DFT results

PBE gives TbCo8Si3 [No. 15] a cell length a of 6.263 Å, a cell length b of 13.63 Å, a cell parameter along the c axis of 7.397 Å and a lattice parameter β (conventional cell) of 112.8 deg. PBE predicts that ScNbTe2 [No. 164] has a cell length a of 3.714 Å, a cell parameter along the c axis of 7.659 Å, a ρ of 7.133 g/cm^3 and an average nearest-neighbor distance ⟨dNN⟩ of 2.858 Å. PBE predicts that 8H-SiC (-1% uniaxial strain along [1-100]) has a cell length a of 3.074 Å, a cell parameter along the c axis of 20.26 Å, a ρ of 3.194 g/cm^3, an average nearest-neighbor distance ⟨dNN⟩ of 1.885 Å, a shortest C–X distance (X in the first shell) of 1.884 Å and a distance from carbon to the furthest atom in its first coordination sphere of 1.902 Å. Experimentally, unstrained SiC (8H, P63mc) has a = 3.078, c = 20.108 Å. Experimentally, unstrained SiC (hexagonal, P63mc) has a density of 3.2 g/cm³ (300 K). PBEsol gives RuCoSi4 [No. 166] a cell length a of 3.730 Å, a cell parameter along the c axis of 20.33 Å, a ρ of 5.538 g/cm^3 and an average nearest-neighbor distance ⟨dNN⟩ of 2.303 Å. PBEsol predicts that Sr2RuSnO6 [No. 87] (+0.8% uniaxial strain along [001]) has a cell length a of 5.573 Å, a cell parameter along the c axis of 8.182 Å, a ρ of 6.417 g/cm^3, an average nearest-neighbor distance ⟨dNN⟩ of 2.111 Å, a shortest Sn–X distance (X in the first shell) of 2.049 Å and a distance from tin to the furthest atom in its first coordination sphere of 2.092 Å. PBE predicts that Hf2MnGa3 [No. 57] has a cell length a of 9.632 Å, a cell length b of 7.695 Å and a cell parameter along the c axis of 5.590 Å. PBEsol gives ordered NiGe0.5Si0.5 [No. 31] (-1% biaxial strain in the (001) plane) a cell length a of 3.338 Å, a cell length b of 5.198 Å, a cell parameter along the c axis of 5.697 Å, a ρ of 7.327 g/cm^3, an average nearest-neighbor distance ⟨dNN⟩ of 2.288 Å and a shortest Ge–X distance (X in the first shell) of 2.325 Å. PBE+D3(BJ) predicts that ordered W0.5Mo0.5S2 [No. 187] (+1.5% biaxial strain in the (0001) plane) has a cell length a of 3.199 Å, a cell parameter along the c axis of 12.06 Å, a ρ of 6.341 g/cm^3, an average nearest-neighbor distance ⟨dNN⟩ of 2.414 Å, a shortest W–X distance (X in the first shell) of 2.417 Å and a distance from tungsten to the furthest atom in its first coordination sphere of 2.417 Å. PBE predicts that chalcopyrite CuInS2 [No. 122] (-1% biaxial strain in the (001) plane) has a cell length a of 5.524 Å, a cell parameter along the c axis of 11.38 Å, a ρ of 4.637 g/cm^3, an average nearest-neighbor distance ⟨dNN⟩ of 2.375 Å, a shortest Cu–X distance (X in the first shell) of 2.329 Å and a distance from copper to the furthest atom in its first coordination sphere of 2.329 Å. As measured, unstrained CuInS2 (chalcopyrite, I-42d) has a = 5.523 Å and a density of 4.75 g/cm³. PBE+D3(BJ) gives ordered GaTe0.5Se0.5 [No. 156] (at 8 GPa) a cell length a of 3.764 Å, a cell parameter along the c axis of 30.17 Å, a ρ of 6.207 g/cm^3, an average nearest-neighbor distance ⟨dNN⟩ of 2.440 Å, a shortest Ga–X distance (X in the first shell) of 2.356 Å and a distance from gallium to the furthest atom in its first coordination sphere of 2.573 Å. PBEsol gives Ca2Ti2MnO8 [No. 12] (+1% biaxial strain in the (001) plane) a cell length a of 11.14 Å, a cell length b of 6.087 Å, a cell parameter along the c axis of 4.890 Å, a ρ of 3.845 g/cm^3, an average nearest-neighbor distance ⟨dNN⟩ of 1.957 Å and a shortest Ti–X distance (X in the first shell) of 1.903 Å. r2SCAN gives Cd3Se2Te [P3m1] (+2% biaxial strain in the (0001) plane) a cell length a of 4.526 Å, a cell parameter along the c axis of 10.69 Å, a ρ of 5.455 g/cm^3, an average nearest-neighbor distance ⟨dNN⟩ of 2.695 Å, a shortest Cd–X distance (X in the first shell) of 2.657 Å and a distance from cadmium to the furthest atom in its first coordination sphere of 2.840 Å. PBEsol gives ordered Hf0.5Zr0.5 [No. 187] (+3% biaxial strain in the (0001) plane) a cell length a of 3.264 Å, a cell parameter along the c axis of 4.954 Å, a ρ of 9.797 g/cm^3, an average nearest-neighbor distance ⟨dNN⟩ of 3.112 Å, a shortest Zr–X distance (X in the first shell) of 3.112 Å and a distance from zirconium to the furthest atom in its first coordination sphere of 3.264 Å. PBEsol gives CdZn2O3 [Cm] (+1% uniaxial strain along [010]) a cell length a of 12.33 Å, a cell length b of 3.353 Å, a cell parameter along the c axis of 7.941 Å, a ρ of 6.116 g/cm^3, an average nearest-neighbor distance ⟨dNN⟩ of 1.999 Å and a shortest Zn–X distance (X in the first shell) of 1.933 Å. rev-vdW-DF2 gives Ge2SiC [P3m1] (at 0.5 GPa) a cell length a of 3.024 Å, a cell parameter along the c axis of 8.300 Å, a ρ of 4.683 g/cm^3, an average nearest-neighbor distance ⟨dNN⟩ of 2.062 Å, a shortest C–X distance (X in the first shell) of 1.850 Å and a distance from carbon to the furthest atom in its first coordination sphere of 2.034 Å. PBE predicts that Co6NiAg6Si2 [Fd-3m] has a cell length a of 11.95 Å.